Computed values

formula & system & theory & remark & thermochemical onset at 0 K [eV] \\
\hline
gas-phase ion-pair formation e⁻ + Se(vinyl)Cl → SeCl⁻ + C2H3⁺ + e⁻ & - & PBE0-D3(BJ)//ωB97X-D3(BJ) & not checked against measurements & 9.39 \\
TaCl3(NC4H8)⁻ formation by electron attachment to gas-phase TaCl4(NC4H8) with loss of a neutral chlorine atom & ligand: pyrrolidino & PBE0-D3(BJ)//ωB97X-D3(BJ) & not checked against measurements; a ground state's spin is unsure & 2.93 \\